First-principles data

According to PBEsol, a Se-for-S substitution (Se_S) in HgFeC4N4S4 (space group I-4) (1 out of 8) has a lattice parameter along the a axis of 11.10 angstrom, a unit cell dimension c of 4.759 angstrom, an average distance from the impurity site to its closest neighbour of 1.796 angstrom and a volume change per atom of 1.159 %.
At the PBEsol level, SnGe5S3Te3 (space group P1) shows a lattice parameter along the a axis of 4.107 angstrom, a length of lattice vector b of 6.844 angstrom and a unit cell dimension c of 10.89 angstrom.